DFT results

a-InZnO (In:Zn = 1:1), In atom (with a share of the trapped electrons; neighbours O at 2.08, 2.11, 2.45 and 2.55 Å; nearest metal Zn at 2.55 Å; 1.84 Å from the defect) at an O vacancy (charge 0; the missing O was bonded to 1 In and 2 Zn; nearest metals Zn at 1.7 Å, In at 1.8 Å, Zn at 2.3 Å, Zn at 3.4 Å and Zn at 3.5 Å) by LAK ΔSCF on r²SCAN geometries (remark: not checked against measurements; a learned potential made the glass; the structure isn't a minimum in HSE06) → In 3d core-level shift (CLS) from the mean In binding energy in the pristine film -0.63 eV
gas-phase protolysis Ti(N(CH3)2)3Cp + HI → Ti(N(CH3)2)3I + CpH by ωB97M-V//ωB97X-D3(BJ) (remark: this method missed its lab check on transition metals' reaction enthalpies) → Δ$_r$H(298 K) -46.2 kJ mol⁻¹, reaction Gibbs energy Δ$_r$G at 100 °C and 1 bar -58.8 kJ mol⁻¹, reaction Gibbs energy Δ$_r$G at 200 °C and 1 bar -61.7 kJ mol⁻¹, reaction Gibbs energy Δ$_r$G at 300 °C and 1 bar -64.3 kJ mol⁻¹, reaction Gibbs energy Δ$_r$G at 400 °C and 1 bar -66.8 kJ mol⁻¹
additional N atom in a-Mo$_2$C, in one cell, at the highest saddle of the easiest endless path, with nearby atoms Mo 1.92, Mo 1.99, Mo 2.08, Mo 2.15 Å away by r2SCAN (remark: a learned potential made the glass) → Bader charge on N -1.32 e, approximate V̄_N per atom 8.3 Å³, maximum host-atom displacement d$_{max}$ (found for carbon) 1.34 angstrom
isolated Na atom on a single MoS$_2$ layer by rev-vdW-DF2 (remark: the same calculation in r2SCAN+rVV10 missed its lab check on barriers) → hopping barrier along the easiest diffusion direction 0.072 eV
the aqueous equilibrium [Ru(SO4)(H2O)5] + SO4²⁻ ⇌ [Ru(SO4)2(H2O)4]²⁻ + H2O, ligand, in any protonation state: sulfate by r²SCAN-D4/SMD//B3LYP-D4 with 12 explicit outer waters (remark: the same calculation in ωB97M-V/SMD missed its lab check; the method's mean absolute error on like measurements is 2.9 log units) → log10 of the complex formation constant at 25 °C 3.2
Si(100)-(2×1), with one H on each dimer atom, after adsorbing 2.5 HF per nm², reaction HF(g) → HF(surface, split or whole), 1.18 nm² cell by rev-vdW-DF2//r²SCAN+rVV10 (remark: r2SCAN+rVV10 missed its lab check on metals; a rebuilt layer, which a real surface needn't reach) → ΔE$_r$ averaged over the coverage interval starting at 1.7 nm⁻² and ending at this coverage -1.21 eV
amorphous Ga-Zn oxide (Ga:Zn = 2:1), O atom (neighbours Ga at 1.85 Å (which has 5 O), Ga at 1.86 Å (5 O), Zn at 1.87 Å (4 O)), defect-free, quenched sample 2, 1 eV broadening, energy scale calibrated to ZnO's measured peak by LAK with a full core hole on r²SCAN geometries (remark: not checked against measurements; a learned potential made the glass) → O K-edge XANES peak height (absolute cross section, peak 1 of 3) 1.19 Mb, σ$_{peak}$ (O K-edge, 2nd of 3 peaks) 0.63 Mb, maximum cross-section of the 3rd of 3 peaks in the O K-edge absorption spectrum 0.41 Mb
α-cristobalite SiO2(101) with 4.9 single silanols per nm², band of the Si-O stretch of OH bonded to Si (mixed with the bend of OH bonded to Si; motion of the slab's own bonds; the lower in wavenumber of 2 such; 3 modes per cell) at the reacting site before the step Al-O-H* + HfCl4 → Al-O-HfCl3* + HCl (earlier: AlMe3 monomer binds at O-H and loses Me as CH4, then H2O replaces the grafted group's Me with OH, releasing CH4 (twice)), 1.6 nm² cell by rev-vdW-DF2 (remark: such values missed their lab check in r2SCAN+rVV10) → intensity-weighted centroid of the harmonic frequencies 890 cm-1